Compound  Space group  Case  Theory  Displacement of Pd from the lattice site [Å]
bixbyite In2O3  Ia-3  Pd on In's site, S6-symmetric In site, charge +1  r2SCAN meta-GGA  0.00